formula, symmetry, case, functional, calculated smallest direct gap [eV]
CaBiS2Br(010) surface, C2/m, t_film = 6.0 Å, HSE12, 2.714